According to transition-state theory on r²SCAN+rVV10, the reaction S-S + HBr → S-Br + H-S of one molecule with one S-S bond in GeS2 in the amorphous state (at one typical 2.06 Å bond, attacked S bonded to 1 S and 1 Ge, leaving S bonded to 1 S and 1 Ge at 102° to the bond) (remark: not checked against measurements; a learned potential made the glass; the highest of 2 saddles; rough, as the saddle's unstable mode wasn't resolved; a higher saddle may lie on the way; no tunnelling or back reaction) has a lg A at 900 °C (prefactor A in s⁻¹, incl. ZPVE contribution) of 11.0.
At the transition-state theory on r²SCAN+rVV10 level, the reaction Si-O + HF → Si-F + H-O of one molecule with one Si-O bond in Na2Si2O5 in the amorphous state (for one 1.57 Å Si–O bond chosen for a low-energy transition state, attacked Si bonded to 4 O, leaving O bonded to 1 Si and 3 Na at 94°, 99° and 127° to that bond) (remark: not checked against measurements; a learned potential made the glass; other bonds change too; includes the molecule's move from another atom, where it may react more easily; rough, as the saddle's unstable mode wasn't resolved; the attacked bond doesn't fully break; a higher saddle may lie on the way; no tunnelling or back reaction) shows a lg A at 25 °C (prefactor A in s⁻¹, incl. ZPVE contribution) of 12.3, a lg A at 400 °C (prefactor A in s⁻¹, incl. ZPVE contribution) of 12.5 and a lg A at 900 °C (prefactor A in s⁻¹, incl. ZPVE contribution) of 12.7.